Calculated properties

Crystal	Space group	Case	observed	Theory	Result
ZrWSiN	R3m	under 10 GPa	-	LDA	cell length a 3.117 Å; lattice parameter c 18.75 Å; ρ_calc 10.01 g/cc; mean NN distance 2.229 Å; shortest Si–neighbor distance in the first coordination shell 2.572 Å; longest Si bond length in the first coordination shell 2.786 Å
SrTiO₃	Pm-3m	lattice fixed to that of SrSnO₃	unstrained SrTiO3 (cubic perovskite, Pm-3m): band gap = 3.2 eV	AM05	calculated band gap 1.55 eV
ScB2N3	Amm2	-	-	rev-vdW-DF2	volume per atom 9.4 A^3/atom
Mo₂S₂SeTe	P3m1	biaxial ε_∥ = -3%, (0001) plane	-	HSE06	calculated band gap 0.96 eV